Simulation summary

Calculations on NiSn₄ (Ccce) with r2SCAN (remark: doubtful: this method may have relaxed the cell to another structure than the given one) yield a formation energy from the elements of 0.0 eV/atom.

Calculations on a neutral Te interstitial in NaSbTe2 (R-3m) (28-atom cell, from the pure elements) with PBEsol yield a defect formation energy of 1.6 eV.

With r2SCAN, we obtain for PaC₂ (I4/mmm) a density of electronic states g(E) within roughly 0.2 eV on either side of the Fermi level of 0.755 states/eV per atom and a mean Fermi speed of 3.949 10⁵ m/s.

With revPBE+D3(BJ), we obtain for a sheet of Ga2TeSe (R3m) (3 layers) a mh* (harmonic average over directions) of 1.226 m₀.

Calculations on Y₂ScInGa₂N₆ (Cm) with r²SCAN+SOC (remark: doubtful: it includes the strain energy of another functional's geometry) yield a ΔH_mix relative to Sc₃InGa₂N₆ (Cm) and Y₃InGa₂N₆ (Cm) of 19.59 meV/atom.

Calculations on Sc substituting for Sb (site 2 of 3) in BiSb3Te6 (Cm) (1 in 9) with r2SCAN (remark: doubtful: it includes the strain energy of another functional's geometry) yield a substitutional energy of -3.2 eV.

With r2SCAN, we obtain for a (010) film of Fe2Co (about 8 Å thick ({110} on the underlying cubic axes)) a work function φ of 5.0 eV.

Calculations on a (110) film of Si2N2O (about 9 Å thick, with As for the outermost N) with PW91 yield a computed minimum direct energy gap of 1.505 eV.